PBEsol gives AsIn$_{6}$P$_{4}$Sb (Cm) an alloy formation enthalpy from the Imm2 parent compounds In$_{3}$P$_{2}$As and In$_{3}$P$_{2}$Sb of 3.495 meV atom⁻¹.